Calculated properties

Within DFT-PBE, the (11-20) facet of ordered Mg0.5Zn0.5O [R3m] (thickness t = 8.2 Å) is found to have a valence band maximum below the vacuum level of 5.53 eV.
Within PBE+D4, the (11-20) facet of ordered Mg0.5Cd0.5Te [P3m1] (thickness t = 4.6 Å) is found to have a valence band maximum below the vacuum level of 5.77 eV.
Within HSE06@PBE, the (010) surface of monoclinic ZrO2 [P21/c] (13.1 Å film) is found to have a valence band maximum below the vacuum level of 4.84 eV.
The (11-20) facet of SrAlSnH [P3m1] (thickness t = 8.9 Å) was studied in DFT-r2SCAN, where its valence band maximum below the vacuum level equals 4.04 eV.
Within HSE06@PBE, the (0001) facet of beta-Ge3N4 (thickness t = 6.2 Å) is found to have a valence band maximum below the vacuum level of 7.01 eV.
The (11-20) facet of SnSi2Ge3 [P3m1] (H-terminated 4.1 Å slab) was studied in DFT (LDA), where its valence band maximum below the vacuum level equals 5.09 eV.
The (010) facet of TiSiN2O [Cc] (thickness t = 11.6 Å) was studied in DFT-r2SCAN, where its valence band maximum below the vacuum level equals 5.37 eV.
The (010) surface of M'-YTaO4 [P2/c] (5.4 Å film) was studied in DFT (LDA), where its valence band maximum below the vacuum level equals 7.87 eV.
Within DFT-PBE, a (11-20) surface slab of ordered Cd0.5Hg0.5Te (film thickness ~7 Å, {110}-oriented with respect to the parent cubic axes, S in place of the outermost Te) is found to have a valence band maximum below the vacuum level of 5.59 eV.
The (100) facet of ordered Sn0.5Si0.5O2 [Pmn2_1] (thickness t = 4.4 Å) was studied in DFT-PBE, where its valence band maximum below the vacuum level equals 6.98 eV.
Within DFT-HSE06, the (11-20) facet of BP [R-3m] (thickness t = 8.1 Å) is found to have a valence band maximum below the vacuum level of 5.87 eV.
Within DFT-r2SCAN, the (110) surface of AgPAsI [Pmm2] (5.5 Å film) is found to have a valence band maximum below the vacuum level of 4.90 eV.
A freestanding sheet of MoSTe was studied in DFT-PBE (remark: doubtful), where its valence band maximum below the vacuum level equals 4.32 eV.
Within DFT-r2SCAN, the (110) facet of vacancy-ordered double perovskite Cs2SnCl6 (thickness t = 3.7 Å) is found to have a valence band maximum below the vacuum level of 7.29 eV.
Within DFT-r2SCAN, the (100) facet of CdBiS2Br [C2/m] (thickness t = 19.9 Å) is found to have a valence band maximum below the vacuum level of 5.24 eV.
The (010) surface of K2AgTaS4 [Fddd] (10.1 Å film) was studied in DFT (LDA), where its valence band maximum below the vacuum level equals 5.15 eV.